Simulation summary

Crystal, Symmetry, Case, Functional, Remark, E_vac − EF [eV]
Mn2Sb, P4/nmm, "(100) surface, 3.9 Å film", RPBE, not the ground state, 3.9
ZrMoN2 (zirconium molybdenum nitride), P-6m2, "(11-20)-oriented surface, 4.5 Å film", DFT-PBE, -, 3.5
(101) intermetallic Th2Al surface, I4/mcm, 4.5 Å film, DFT (r2SCAN), -, 3.2
LuNi4As2 (lutetium nickel arsenide), P4_2/mnm, "(001)-oriented surface, 3.7 Å film", DFT-PBEsol, -, 4.5